Computed values

Task: estimate the SOGGA result for Bi substituting for Au (6-fold site) in Au₃Ni₃Te₈ (space group R-3m) (1 in every 6 substituted).
Answer: near-Fermi-level density of states (DOS, window half-width ≈ 0.4 eV) 0.595 states/eV per atom